We ran r²SCAN+U shifted to the HSE06 gap on Mn2NbV3(PO4)6 in P1 and found that its RI (long-wavelength limit) is 1.79, its high-frequency dielectric constant ε_∞ is 3.20, its RI at 589 nm is 1.84, its birefringence Δn at long wavelengths is 0.071, its 589 nm birefringence is 0.094 and its E_onset (direct absorption, α = 1/μm) is 2.78 eV.
We ran r²SCAN+rVV10 shifted to the HSE06 gap on Sm(NH2SO3)3·2H2O in P-1 and found that its RI (long-wavelength limit) is 1.61, its high-frequency dielectric constant ε_∞ is 2.58, its RI at 589 nm is 1.62, its birefringence Δn at long wavelengths is 0.027, its 589 nm birefringence is 0.027 and its V-number is 77.
We ran r²SCAN shifted to the HSE06 gap on NaBi2OsO6 in R3 and found that its RI (long-wavelength limit) is 2.53, its high-frequency dielectric constant ε_∞ is 6.39, its RI at 589 nm is 2.92, its birefringence Δn at long wavelengths is 0.152, its 589 nm birefringence is 0.352 and its E_onset (direct absorption, α = 1/μm) is 2.24 eV.
When Pd2HgCsF8 in P-1 is calculated with r²SCAN shifted to the HSE06 gap, the RI (long-wavelength limit) is 2.26, the high-frequency dielectric constant ε_∞ is 5.11, the RI at 589 nm is 1.61, the birefringence Δn at long wavelengths is 1.330, the 589 nm birefringence is 0.676 and the E_onset (direct absorption, α = 1/μm) is 0.79 eV.